DFT results

According to r2SCAN, the (11-2) surface of ScZr4Os5 (C2/m) has a surface energy of 2.67 J/m². According to HSEsol, AgAu4I3Br2 (C2221) has a computed band gap of 2.66 eV. At the PBEsol, for the best-conducting or the mean polarisation level, cubic Ca8 Pd1 (Fm-3m) (wavelength: 633, thickness: 10) (remark: above a zero of ε1 at 4.18 eV that is too damped to count) shows an energy of the lowest plasmon for the best-conducting or the mean polarisation of 8.79 eV. According to r2SCAN, cubic Ag2 Ca1 Li1 (Fm-3m) has a volume of 21.3 Å³ per atom. At the phonons at Γ and the response to a field (r2SCAN) level, tetragonal Ga2 Pd1 Te4 (I4/m) (temperature: 600, bands: hse06, carriers: electrons, doping: 19) shows a static permittivity, as AMSET was given it of 13.6 and a polar phonon's effective energy of 22 meV. According to r2SCAN, a tetragonal Au4 Pt1(1 1 0) slab (I4/m) has a work function of 5.13 eV. In the lab, La1 N5 Si3 (P212121) shows a Young's modulus of 246 GPa (ceramic). According to r2SCAN, orthorhombic La1 N5 Si3 (P212121) has a shear modulus of 102 GPa and a Young's modulus of 257 GPa. According to phonons at Γ and the response to a field (r2SCAN+rVV10), Zn5Te4S (Imm2) has a static permittivity, as AMSET was given it of 10.3 and a polar phonon's effective energy of 29 meV. According to Boltzmann equation in PET-MAD, on a structure that the potential relaxed and DFT didn't, monoclinic O10 Pb3 Sn2 (C2/m) (temperature: 300) has a share of the lattice thermal conductivity that is tunnelling between modes at 300 K by the Boltzmann equation in a learned potential of 2.67 %, a share of the heat-carrying phonons' scattering that is by four-phonon collisions at 300 K by the Boltzmann equation in a learned potential of 8.4 %, a free path beyond which half of the heat is carried at 300 K by the Boltzmann equation in a learned potential of 38.4 nm, a lattice thermal conductivity along a at 300 K by the Boltzmann equation in a learned potential of 7.34 W/(m K), a lattice thermal conductivity along b at 300 K by the Boltzmann equation in a learned potential of 18.09 W/(m K) and a lattice thermal conductivity along c at 300 K by the Boltzmann equation in a learned potential of 8.06 W/(m K). According to r2SCAN+rVV10, rhombohedral Bi2 Ge1 Te4 (R-3m) has a net moment of 0.00 μB per atom. At the r2SCAN level, cubic Ge1 V1 (P213) shows a density of 7.23 g/cm³, an energy above competing phases of 75 meV/atom, a cohesive energy of 4.54 eV/atom and a states at Fermi level of 0.46 per eV per atom. At the r2SCAN level, tetragonal Li1 Mo4 N16 Ta8 (P4/mmm) (wavelength: 633, thickness: 10) shows a least plasma energy over polarisations of 1.70 eV, a ratio of the second-greatest to the greatest of the three principal plasma energies of 1, a reflectance at 633 nm of 70 %, a plasmonic quality −ε1/ε2 at 633 nm of 0.00, a lightness L* of 78 and a redness a* of 11. At the r2SCAN+rVV10 level, tetragonal Bi2 Hf1 O4 S1 (P4/mmm) shows an electrons' distance to the next band at their edge of 2.23 eV, a holes' least distance to the next band, among the states near their edge of 0.39 eV, a hole mass in the lightest direction of 0.53 mₑ, a hole mass in the heaviest direction of 0.87 mₑ, a distance from the holes' edge to the other spin's of 0.00 eV and a holes' distance to the next band at their edge of 0.49 eV. According to the Bethe-Salpeter equation (on r2SCAN's bands), monoclinic Ca1 Ge1 O5 Ti1 (C2/c) has a binding energy of the lowest singlet exciton by the Bethe-Salpeter equation of 0.882 eV, a height of the first bright exciton above the lowest singlet of 0.000 meV, a separation of the lowest singlet from the first that isn't dark of 0.000 meV, a total oscillator strength of the first bright exciton of 2.17 per nm³, a best-polarised oscillator strength of the first bright exciton of 6.5 per nm³ and a height of the lowest singlet exciton above the lowest triplet of 198.2 meV. According to r2SCAN, trigonal Fe5 Sn1 (P-3m1) has a volume of 13.1 Å³ per atom. According to r2SCAN, K2ZnGeS4 (I-42m) (temperature: 300) has a lattice thermal conductivity in its best direction at 300 K by the Boltzmann equation in r2SCAN of 4.76 W/(m K), a mean lattice thermal conductivity with one isotope of each element at 300 K by the Boltzmann equation in r2SCAN of 2.59 W/(m K), a share of the heat-carrying phonons' scattering that is by four-phonon collisions at 300 K by the Boltzmann equation in r2SCAN of 14.0 %, a free path beyond which half of the heat is carried at 300 K by the Boltzmann equation in r2SCAN of 12.7 nm, a lattice thermal conductivity along a at 300 K by the Boltzmann equation in r2SCAN of 1.45 W/(m K) and a lattice thermal conductivity along b at 300 K by the Boltzmann equation in r2SCAN of 1.45 W/(m K).